Calculated properties

With r2SCAN on HSE06 geometries, we obtain for a nearest-neighbor Sn_Hf–N_i pair in monoclinic HfO2 in P2_1/c, No. 14 (charge 0, spin 1/2, about C1 symmetry, nucleus: O with 4 Hf at 2.13 to 2.28 Å, 3.59 Å from the atom with the most spin) a ¹⁷O quadrupolar coupling constant CQ of -1.09 MHz and a N↑ − N↓ in the atom's Voronoi cell of 0.008 electrons.